With HSE06 on r2SCAN geometries, we obtain for a Ga atom (bonded to 4 O; 3.68 Å from the defect) at an O vacancy (charge 0; the missing O was bonded to 3 Ga; nearest metals Ga at 1.5 Å, Ga at 1.7 Å, Ga at 2.4 Å, Ga at 3.1 Å and Ga at 3.4 Å) in a-GaZnO (Ga:Zn = 5:1) (remark: such values missed their lab check; a learned potential made the glass) a ⁷¹Ga quadrupole coupling constant (C_Q) of -21.0 MHz. Calculations on a Ga atom (with a share of the trapped electrons; neighbours O at 1.88, 1.88 and 1.93 Å; nearest metal Zn at 2.52 Å; 1.69 Å from the defect) at an O vacancy holding one H (charge -1; as H on metal; the missing O was bonded to 1 Ga and 3 Zn; nearest metals Zn at 1.5 Å, Ga at 1.7 Å, Zn at 2.0 Å, Zn at 2.3 Å and Ga at 3.4 Å) in amorphous phase of In-Ga-Zn-O with 1:3:6 cation stoichiometry with LAK on r2SCAN geometries (remark: such values missed their lab check; a learned potential made the glass; metals trap two of the electrons, and in HSE06 such forms are almost never as stable as charge +1) yield a ⁷¹Ga quadrupole coupling constant (C_Q) of 15.6 MHz and a quadrupolar asymmetry parameter ηQ of 0.53. Calculations on a Ga atom (bonded to 5 O; to 4 O without the defect; 2.79 Å from the defect) at interstitial H (charge -1; as a hydroxyl; nearest metals Ga at 2.4 Å, Ga at 2.6 Å, Ga at 2.7 Å, Ga at 2.7 Å and Ga at 2.8 Å) in a-InGaO (In:Ga = 1:5) with LAK on r2SCAN geometries (remark: such values missed their lab check; a learned potential made the glass; metals trap two of the electrons, and in HSE06 such forms are almost never as stable as charge +1) yield a ⁷¹Ga quadrupole coupling constant (C_Q) of -19.7 MHz. With LAK on r2SCAN geometries, we obtain for a Ga atom (bonded to 4 O; 3.76 Å from the defect) at an O vacancy holding two H (charge 0; as two H on metals; the missing O was bonded to 4 Zn; nearest metals Zn at 1.6 Å, Zn at 1.8 Å, Zn at 2.3 Å, Zn at 2.6 Å and Zn at 3.4 Å) in a-GaZnO (Ga:Zn = 1:2) (remark: such values missed their lab check; a learned potential made the glass) a ⁷¹Ga quadrupole coupling constant (C_Q) of 16.1 MHz. With r2SCAN meta-GGA, we obtain for a Ga atom (bonded to 5 O at 1.90 to 2.00 Å) in a-InGaO (In:Ga = 1:2) (pristine structure from quench run 3) (remark: such values missed their lab check; a learned potential made the glass) a ⁷¹Ga quadrupole coupling constant (C_Q) of 13.5 MHz and a quadrupolar asymmetry parameter ηQ of 0.33. With r2SCAN meta-GGA, we obtain for a Ga atom (bonded to 5 O; to 4 O without the defect; 3.15 Å from the defect) at an O vacancy (charge 0; the missing O was bonded to 3 Ga; nearest metals Ga at 2.1 Å, Ga at 2.1 Å, Ga at 2.3 Å, Ga at 3.0 Å and Ga at 3.2 Å) in amorphous Ga2O3 (remark: such values missed their lab check; a learned potential made the glass) a ⁷¹Ga quadrupole coupling constant (C_Q) of 14.7 MHz and a quadrupolar asymmetry parameter ηQ of 0.77. Calculations on a Ga atom (bonded to 4 O; 3.25 Å from the defect) at an O vacancy (charge +2; the missing O was bonded to 2 In and 1 Ga; nearest metals Ga at 2.0 Å, In at 2.4 Å, In at 2.4 Å, Zn at 3.1 Å and Ga at 3.3 Å) in amorphous phase of In-Ga-Zn-O with 2:1:2 cation stoichiometry with r2SCAN meta-GGA (remark: such values missed their lab check; a learned potential made the glass) yield a ⁷¹Ga quadrupole coupling constant (C_Q) of 14.5 MHz and a quadrupolar asymmetry parameter ηQ of 0.29. With HSE06 on r2SCAN geometries, we obtain for a Ga atom (bonded to 4 O; 3.53 Å from the defect) at an O vacancy (charge 0; the missing O was bonded to 3 In and 1 Ga; nearest metals In at 1.7 Å, In at 2.3 Å, Ga at 2.5 Å, Ga at 2.8 Å and In at 2.8 Å) in amorphous phase of In-Ga-Zn-O with 2:3:1 cation stoichiometry (remark: such values missed their lab check; a learned potential made the glass) a ⁷¹Ga quadrupole coupling constant (C_Q) of 16.6 MHz. With r2SCAN meta-GGA, we obtain for a Ga atom (bonded to 4 O; 3.88 Å from the defect) at interstitial H (charge +1; as a hydroxyl; nearest metals Ga at 2.3 Å, Ga at 2.4 Å, Zn at 2.5 Å, Zn at 2.9 Å and Ga at 3.1 Å) in amorphous In-Ga-Zn oxide (In:Ga:Zn = 1:3:2) (remark: such values missed their lab check; a learned potential made the glass; includes a lasting rearrangement of the glass) a ⁷¹Ga quadrupole coupling constant (C_Q) of 13.2 MHz and a quadrupolar asymmetry parameter ηQ of 0.46. With HSE06 on r2SCAN geometries, we obtain for a Ga atom (bonded to 4 O at 1.80 to 1.88 Å) in amorphous In-Ga-Zn oxide (In:Ga:Zn = 1:4:1) (defect-free, quenched sample 6) (remark: such values missed their lab check; a learned potential made the glass) a ⁷¹Ga quadrupole coupling constant (C_Q) of -18.4 MHz. Calculations on a Ga atom (bonded to 4 O; 3.83 Å from the defect) at an O vacancy with one H 2.3 Å away (charge -1; as H on metal; the missing O was bonded to 3 In; the metals nearest to the vacant site are In at 1.5 Å, In at 1.9 Å, In at 2.3 Å, In at 3.1 Å and In at 3.5 Å) in amorphous phase of In-Ga-Zn-O with 10:1:1 cation stoichiometry with r2SCAN meta-GGA (remark: such values missed their lab check; a learned potential made the glass; it may ionize in a larger cell; metals trap two of the electrons, and in HSE06 such forms are almost never as stable as charge +1; the sign means little, as η is near 1) yield a ⁷¹Ga quadrupole coupling constant (C_Q) of 14.0 MHz and a quadrupolar asymmetry parameter ηQ of 0.94. Calculations on a Ga atom (bonded to 4 O; to 5 O without the defect; 3.62 Å from the defect) at interstitial H (charge -1; as H on metal; nearest metals Ga at 1.7 Å, Zn at 1.7 Å, Ga at 2.4 Å, In at 2.9 Å and In at 2.9 Å) in amorphous phase of In-Ga-Zn-O with 3:2:1 cation stoichiometry with HSE06 on r2SCAN geometries (remark: such values missed their lab check; a learned potential made the glass; usually not the lowest form at this charge) yield a ⁷¹Ga quadrupole coupling constant (C_Q) of 12.8 MHz.